First-principles data

Within r2SCAN+rVV10, Li2TlReBr8 (P-1) is found to have an energy separation to the next valence band of the same spin of 0.37 eV. Within r2SCAN+U, Cr2 O11 Te4 (P21/c, monoclinic) is found to have an energy separation to the next valence band of the same spin of 0.00 eV. La3 O8 Se2 Ti3 (P21/m, monoclinic) was studied in r2SCAN+U, where its energy separation to the next valence band of the same spin equals 0.21 eV. Within r2SCAN+U, ZnNiP2O7 (P21/c) is found to have an energy separation to the next valence band of the same spin of 0.00 eV. Zn5Co19O32 (zinc cobalt oxide) (R3m, rhombohedral) was studied in r2SCAN+U, where its energy separation to the next valence band of the same spin equals 0.00 eV. PbPa2MoO8 (lead protactinium molybdenum oxide) (Cmmm, orthorhombic) was studied in r2SCAN, where its energy separation to the next valence band of the same spin equals 0.03 eV. K2MnGeF6 (R-3) was studied in r2SCAN+U, where its energy separation to the next valence band of the same spin equals 0.40 eV. Within r2SCAN+rVV10, Rb2FeSe2 (Ibam) is found to have an energy separation to the next valence band of the same spin of 0.00 eV. Within r2SCAN+rVV10, F2 Fe1 S6 (P-1, triclinic) is found to have an energy separation to the next valence band of the same spin of 0.30 eV. KCaNiCl6 (potassium calcium nickel chloride) (C2, monoclinic) was studied in r2SCAN+U+rVV10, where its energy separation to the next valence band of the same spin equals 0.07 eV. Ag2 Co3 O14 P4 (P-1, triclinic) was studied in r2SCAN+U, where its energy separation to the next valence band of the same spin equals 0.10 eV. CoMnCrO4 (cobalt manganese chromium oxide) (P4122, tetragonal) was studied in r2SCAN+U, where its energy separation to the next valence band of the same spin equals 0.01 eV.